HSE06 + Boltzmann transport with a constant relaxation time gives Y2MgGe2 (space group P4/mbm) (r2SCAN structure) (remark: the same calculation in r2SCAN missed its lab check on Hall coefficients for a constant mean free path) a low-field Hall coefficient R$_{0}$ for H ∥ a at T = 295 K of -2.50 ×10⁻¹⁰ m³/C, a low-field ordinary Hall coefficient R$_{H}$ at 295 K for B ∥ c of 19.1 ×10⁻¹⁰ m³/C and a directionally averaged low-field Hall coefficient R$_{0}$ at T = 295 K of 4.69 ×10⁻¹⁰ m³/C. LAK on r2SCAN geometries gives SiGe (F-43m) with Bi on 1.56% of the Ge sites (3.7×10²⁰ cm⁻³) (ordered alloy, periodic array of neutral dopants, at the undoped r2SCAN lattice, no spin-orbit coupling) (remark: not checked against measurements) a change in VBM energy due to doping, with the host atom cores as reference of -0.015 eV, an unfolded weight at the valence band edge E$_{v}$ of 100 %, a percentage contribution of bismuth to the valence band maximum (VBM) of 1.2 %, a change in CBM energy due to doping, with the host atom cores as reference of -0.050 eV, a Bloch character retained by the conduction band edge of 92 % and an atom-projected weight of Bi at the conduction band edge E$_{C}$ of 4.3 %. PBEsol predicts that Co-doped polar orthorhombic Hf$_{0.5}$Zr$_{0.5}$O$_{2}$ (Pca2₁) with Co on 6.25% of cation sites and charge-compensating vacancies on 3.12% of O sites (mechanically free, single Hf$_{15}$Zr$_{15}$Co$_{2}$O$_{62}$ SQS, monodomain, long axis as 1, polarization as 3, sign of P taken from the fluorite reference) (remark: not checked against measurements; the gap is narrow, which makes responses unsure) has a stiffness matrix element C44 of 71 GPa, a stiffness matrix element C55 of 74 GPa and a stiffness matrix element C66 of 100 GPa. PBE0-D3(BJ)//ωB97X-D3(BJ) predicts that the gas-phase dissociative ionization e⁻ + HfH(NMe2)2 → Hf(NMe2)2⁺ + H + 2 e⁻ (remark: not checked against measurements) has an E$_{th}$ (thermochemical, 0 K) of 8.65 eV. B3LYP-D4/C-PCM predicts that the second intermediate in the aqueous cleavage of the Si-O bond of Si(OH)3-OB(OH)2 (a cluster model of borosilicate glass) by water (3 further explicit waters, in pure water, associative path; at this point: adduct) has a Si–O distance to the leaving group of 1.757 Å. PBEsol + Boltzmann transport with a constant mean free path gives RhNiAs (space group P4/nmm) (relaxed using the r2SCAN functional) (remark: the same calculation in r2SCAN missed its lab check) a low-field Hall coefficient R$_{0}$ for H ∥ a at T = 295 K of -3.99 ×10⁻¹⁰ m³/C, a low-field ordinary Hall coefficient R$_{H}$ at 295 K for B ∥ c of 1.04 ×10⁻¹⁰ m³/C and a directionally averaged low-field Hall coefficient R$_{0}$ at T = 295 K of -2.31 ×10⁻¹⁰ m³/C. ωB97M-V//r2SCAN+rVV10 with a CCSD(T) cluster correction gives the etch step (*Si)2GeF2 + HF(g) → (*Si)GeF3 + *SiH (HF breaking the Ge-Si back bond; once the site has reacted with 1 F2; Ge in place of the reacting Si atom) on Si(100)-(2×1), with one F on each dimer atom (1.18 nm² cell) (remark: not checked against measurements) a reactant adsorption energy before reaction (negative means binding) of -0.34 eV and a product energy with respect to the separated reactants of -0.22 eV. optB86b-vdW predicts that a stack of MoS2, MoS2 and WS2 (bottom to top) in AbA CaC BcB stacking (bottom-up stacking notation, uppercase anions, strained into a commensurate 1×1 cell) (remark: not checked against measurements) has an a of 3.164 Å, an interlayer binding energy E$_{b}$ per interface of 25.19 meV/Å², an electrostatic potential offset between vacuum plateaus (top minus bottom) of 153.0 mV and a vertical 2D polarization (up is positive) of 1.355 pC/m. r2SCAN-D4//ωB97X-D3(BJ) predicts that BCl$_{3}$⁻ formation from gaseous BCl$_{3}$(OH$_{2}$) by electron-induced dipolar dissociation with loss of H$_{2}$O⁺ (remark: not checked against measurements) has an E$_{th}$ (thermochemical, 0 K) of 11.91 eV. optB88-vdW//rev-vdW-DF2 predicts that the reaction Ti(CH3)2Cp2* → Ti(CH3)2(Cp)* + (Cp)* on Si-terminated C54-TiSi2(111) (remark: this method puts whole depositions too far uphill; the surface itself rearranges) has a ΔE of reaction with adsorbates at infinite separation of -0.05 eV. r2SCAN+rVV10 gives a 2-atom Ru cluster on bare IrO2(110) (lowest flat-lying form) (remark: the thin slab distorts) a minimum Ru–Ru distance within the cluster of 2.32 Å, a distance to the nearest surface O atom of 1.94 Å, a q$_{B}$(cluster) of 1.20 e, a μ$_{spin}$(cluster), Hirshfeld of 3.0 μB and a cluster–support adhesion energy, E$_{adh}$ (gas-phase cluster fixed in the adsorbed geometry as reference, positive for binding) of 7.38 eV. r2SCAN predicts that an O atom (bonded to 2 In and 2 Ga; 2.51 Å from the defect) at an O vacancy holding two H (charge 0; as two H on metals; the missing O was bonded to 1 In and 2 Ga; nearest metals Ga at 2.1 Å, Ga at 2.4 Å, In at 2.5 Å, Ga at 2.9 Å and Ga at 3.3 Å) in amorphous indium gallium zinc oxide with an atomic ratio of In:Ga:Zn = 1:4:1 (remark: such values missed their lab check; a learned potential made the glass) has a C_Q (e²qQ/h) of ¹⁷O of -2.86 MHz and an EFG asymmetry parameter η of 0.87. r2SCAN+rVV10 predicts that m-HfO$_{2}$(001) with 7.6 bridging OH nm⁻², after Br substitution of 7.6 OH nm⁻² (in-plane supercell area: 1.05 nm2) has a n$_{bb}$,broken per simulation cell of 0.0. rev-vdW-DF2 on r2SCAN+rVV10 geometries predicts that one triplet O2 molecule in a-SiCN:H with 39 at.% H (modeled as Si$_{36}$N$_{22}$C$_{28}$H$_{54}$) (in the limiting constriction of one cell, whose centre lies 2.02 Å from the nearest atom of the undistorted network, shortest contact 2.09 Å for O···H) (remark: not checked against measurements; the glass is a bond-switching model; the search can miss sites where the gas takes an electron or reacts) has an activation energy for permeation, from the gas phase to the top of the easiest path through the glass of 0.30 eV and an E$_{a}$ for diffusion (highest transition state on the easiest route through the glass vs. the most stable site) of 0.45 eV. PBE0-D3(BJ)//ωB97X-D3(BJ) predicts that the splitting of a free ClNO molecule into neutral NCl and O fragments (remark: not checked against measurements) has a D_0 of 5.18 eV. harmonic transition-state theory on RPBE//rev-vdW-DF2 gives PH$_{2}$(ad) → PH(ad) + H(ad) on β-Mo$_{2}$N(001) (Mo/N-terminated) (remark: the saddle is mainly another motion than the bond's breaking) a log10(k$_{f}$/s⁻¹) at 200 °C of 11.9, a log10(k$_{f}$/s⁻¹) at 300 °C of 12.0 and a log10(k$_{f}$/s⁻¹) at 400 °C of 12.1.